Calculated properties

Zn3Au2 (R-3m) (on the lattice of Pd2Zn3) was studied in vdW-DF-C09, where its D(E) averaged from about 0.2 eV below to about 0.2 eV above E_F equals 0.209 states/eV per atom.